formula & symmetry & theory & field gradient Vzz (Sr) [×10²¹ V/m²] & field gradient's asymmetry (Sr) & quadrupole coupling size (Sr) [MHz] & highest NQR line (Sr) [MHz] & field gradient Vzz (Mn) [×10²¹ V/m²] & field gradient's asymmetry (Mn) \\
\hline
tetragonal CoMnSrAs$_2$ & I-4m2 & r2SCAN & 2.69 & 0.60 & 19.8 & 3.21 & 2.34 & 0.14 \\